First-principles data

## Co4HfMg [F-43m]
DFT (r2SCAN) results
calculated band gap: 0.0 eV

## ZrTa4S8 [P63/mmc]
hybrid DFT (HSE06) results
calculated band gap: 0.0 eV